Within DFT-r2SCAN, bromine in an interstitial position in Hf<sub>5</sub>Al<sub>2</sub>C<sub>3</sub> (R-3m) (remark: with one Al atom pushed out of its site, with the framework broken) is found to have a binding energy of one added Br atom of -0.32 eV.
Bromine in an interstitial position in Ni<sub>5</sub>Si<sub>3</sub> (P6<sub>3</sub>/mcm) was studied in DFT-r2SCAN, where its binding energy of one added Br atom equals -3.65 eV, its volume that one added Br atom takes up equals 23.9 Å³ and its change of the cell's net moment with one Br atom added equals 0.00 μB.
Bromine in an interstitial position in Zr<sub>5</sub>O<sub>2</sub>N (C2/c) was studied in DFT-r2SCAN (remark: with the framework broken), where its binding energy of one added Br atom equals -2.08 eV.